DFT results

4H-silicon carbide, Cd substituting for Si, 4H polytype, charge +1, spin 3/2, on the hexagonal site of Si, about C3v symmetry, nucleus: Cd with 4 C at 2.17 to 2.18 Å, part of the defect, 2.17 Å from the atom with the most spin / r2SCAN on HSE06 geometries / net spin on the atom (in its Voronoi cell) 0.215 electrons
monoclinic hafnia (P2$_1$/c), Nb–Ba complex (Nb$_{Hf}$–Ba$_{Hf}$), charge -2, spin 1/2, about C1 symmetry, nucleus: Nb with 7 O at 1.92 to 2.38 Å, part of the defect and with the most spin / r2SCAN on HSE06 geometries / net spin on the atom (in its Voronoi cell) 0.728 electrons